First-principles data

α-magnesium dihydride (P4₂/mnm), (001)-oriented surface, 15.0 Å thick layer
functional: PBE+D3
computed band gap: 3.35 eV